DFT results

YCo3B2 in P6/mmm
functional: r2SCAN meta-GGA
theoretical density: 7.40 g/cm3
energy above the lowest-energy combination of other phases: 34 meV atom⁻¹
cohesive energy: 5.52 eV atom⁻¹
DOS at the Fermi level: 0.32 per eV per atom

HfSi2O6 in C2/c
functional: r2SCAN meta-GGA
bulk modulus B: 106 GPa

Mg5BeAl8Si6C15 in Cmcm, #63
functional: DFT-LDA
magnetic moment: 0.00 μB per atom

Ti8IrTaO20 in I-4, #82
functional: r2SCAN meta-GGA
volume: 11.6 Å^3/atom

Sr2MgRuSi2 in P4/nmm
functional: DFT (PBEsol)
magnetic moment: 0.00 μB per atom

Ba6BiAl(BO3)6 in R-3, #148
functional: HSE06 hybrid DFT
calculated direct band gap: 5.45 eV

Rh3Pt3Sn2Bi4 in P-3m1
functional: r2SCAN+rVV10
theoretical density: 13.08 g/cm3
energy above the lowest-energy combination of other phases: 15 meV atom⁻¹
cohesive energy: 4.75 eV atom⁻¹
DOS at the Fermi level: 0.49 per eV per atom

TiNb2Co2NiSi3 in P21/c, (20-1) surface, no spin
functional: r2SCAN meta-GGA
workfunction: 4.57 eV

Be4ThN4 in I422, #97
functional: HSE06 hybrid DFT
calculated VBM–CBM gap: 2.34 eV

La2Pd2S5 in P42/m, #84, neutral sulfur vacancy (VS)
functional: r2SCAN+rVV10
change in net spin moment caused by a single vacancy: 0.00 Bohr magnetons

Ag2W5S12 in P2, #3
functional: r2SCAN+rVV10
magnetic moment: 0.00 μB per atom

strontium subnitride in R-3m, #166
functional: r2SCAN+rVV10
energy barrier for interlayer sliding: 0.64 meV/Å^2
barrier height for layer gliding (at the higher-barrier gap where there are two): 0.64 meV/Å^2

CsInO2 in I-42d, (101) surface
functional: r2SCAN meta-GGA
surface energy per unit area: 0.72 J m⁻²

BaCu2O4 in Cmmm, #65
functional: HSE06 hybrid DFT
calculated VBM–CBM gap: 2.67 eV

argutite (germanium dioxide), silver at an interstitial site (Ag(i))
functional: r2SCAN meta-GGA
remark: may include the filling of a band
single-atom silver binding energy in the host: -7.94 eV

Cs2LiAlTe2Br2 in P2/c, #13
functional: r2SCAN+rVV10
volume: 37.2 Å^3/atom

cadmium pyrotantalate in Fd-3m, #227
functional: r2SCAN meta-GGA
elastic shear modulus: 94 GPa
Young's modulus: 239 GPa

KSrRh3PtBi4 in P-1, #2, (010) surface
functional: r2SCAN+rVV10
workfunction: 3.70 eV

NaLi2Ti4Ga5 in P4/nmm
functional: r2SCAN+rVV10
E_f: -0.41 eV atom⁻¹

Mg4As2Te in Fd-3m, #227
functional: r2SCAN meta-GGA
bulk modulus B: 47 GPa

RaPb2TeSe2 in P-3m1, #164
functional: r2SCAN+rVV10
volume: 34.0 Å^3/atom

Ru3Zn2Si in P-3m1, #164
functional: r2SCAN meta-GGA
E_f: -0.21 eV atom⁻¹

U4V2O13(SeO4)4 in P-1, #2
functional: r2SCAN+D4
volume: 15.3 Å^3/atom

ThMo6As2Te6 in R-3, #148
functional: r2SCAN meta-GGA
volume: 23.7 Å^3/atom